Within DFT-r2SCAN, the neutral point defect V_Ga in Zr3Ru4Ga (P4/mmm) (cell size N_atoms = 32) is found to have a displacement d_max of the most displaced host atom of 0.088 angstrom.
A neutral O interstitial in Cd5S2Se3 (C2) (40-atom cell) was studied in DFT-HSE06, where its displacement d_max of the most displaced host atom equals 0.625 angstrom.
The neutral point defect V_Si in Ca5InSi2 (Fmmm) (cell size N_atoms = 32) was studied in DFT-r2SCAN, where its displacement d_max of the most displaced host atom equals 0.348 angstrom.
The neutral point defect Al_P (site 2 of 6) in Al2BP3 (Cm) (cell size N_atoms = 72) was studied in DFT-r2SCAN, where its displacement d_max of the most displaced host atom equals 0.275 angstrom.
Within DFT-r2SCAN, the neutral point defect Ga_i in In5GaP3As3 (Pm) (cell size N_atoms = 24) is found to have a displacement d_max of the most displaced host atom of 0.121 angstrom.
Within DFT-r2SCAN, the neutral point defect I_i in CsCu2Cl2I (P2_1/m) (cell size N_atoms = 24) is found to have a displacement d_max of the most displaced host atom of 1.162 angstrom.
The neutral point defect S_i in Mo3VS3Te5 (P1) (cell size N_atoms = 24) was studied in r²SCAN+rVV10 (remark: doubtful: the cells may differ in a second way, such as a distortion that only some of them made, so their differences needn't come from the stated change), where its displacement d_max of the most displaced host atom equals 1.827 angstrom.
The neutral point defect He_i in TaPd5Al (P4/mmm) (cell size N_atoms = 28) was studied in DFT-r2SCAN, where its displacement d_max of the most displaced host atom equals 0.043 angstrom.
Within DFT-r2SCAN, the neutral point defect Pt_i in CaPt2GeSi (P4/nmm) (cell size N_atoms = 30) is found to have a displacement d_max of the most displaced host atom of 0.484 angstrom.
Within DFT-r2SCAN, the neutral point defect Sc_i in Sc4SbTe3 (Cmmm) (cell size N_atoms = 32) is found to have a displacement d_max of the most displaced host atom of 0.721 angstrom.
Within DFT-r2SCAN, a neutral Ni interstitial in CsNiC2N2Cl (I4/mmm) (28-atom cell) is found to have a displacement d_max of the most displaced host atom of 0.593 angstrom.
The neutral point defect V_Te in SrNi2TeO6 (R3) (cell size N_atoms = 40) was studied in DFT-r2SCAN, where its displacement d_max of the most displaced host atom equals 2.779 angstrom.
The neutral point defect Ir_i in Ba2Ir3O8 (C2/m) (cell size N_atoms = 26) was studied in DFT-r2SCAN, where its displacement d_max of the most displaced host atom equals 0.514 angstrom.
Within DFT-r2SCAN, the neutral point defect C_i in V2MoFe (P4/mmm) (cell size N_atoms = 32) is found to have a displacement d_max of the most displaced host atom of 0.351 angstrom.
The neutral point defect F_i in SnGe2Si9 (Cm) (cell size N_atoms = 36) was studied in DFT-r2SCAN, where its displacement d_max of the most displaced host atom equals 0.852 angstrom.
Within DFT-r2SCAN, a neutral Si vacancy in Ca5Si2Bi (Fmmm) (32-atom cell) is found to have a displacement d_max of the most displaced host atom of 0.160 angstrom.
The neutral point defect B_i in La2Pd6Zn (P-3m1) (cell size N_atoms = 27) was studied in DFT-r2SCAN, where its displacement d_max of the most displaced host atom equals 0.337 angstrom.
Within DFT-r2SCAN, the neutral point defect Sc_i in Sc2ZrGaN (P4/mmm) (cell size N_atoms = 40) is found to have a displacement d_max of the most displaced host atom of 1.084 angstrom.
Within DFT-PBEsol, the neutral point defect Al_Pd in Ba2Pd6AlB (C2/m) (cell size N_atoms = 30) is found to have a displacement d_max of the most displaced host atom of 0.652 angstrom.
Within DFT-PBEsol, the neutral point defect Cu_i in K4PbF6 (R-3c) (cell size N_atoms = 44) is found to have a displacement d_max of the most displaced host atom of 3.213 angstrom.
Within DFT-r2SCAN, the neutral point defect B_i in RhZn15 (P312) (cell size N_atoms = 48) is found to have a displacement d_max of the most displaced host atom of 0.234 angstrom.
The neutral point defect H_i in BaMnPtO6 (P312) (cell size N_atoms = 27) was studied in DFT-r2SCAN, where its displacement d_max of the most displaced host atom equals 0.363 angstrom.
Within DFT-r2SCAN, the neutral point defect Pt_i in Mg2Pt6B (P4/mmm) (cell size N_atoms = 36) is found to have a displacement d_max of the most displaced host atom of 0.531 angstrom.
The neutral point defect Ar_i in Sr4Pd5Zn3 (P-6m2) (cell size N_atoms = 36) was studied in DFT-r2SCAN, where its displacement d_max of the most displaced host atom equals 1.067 angstrom.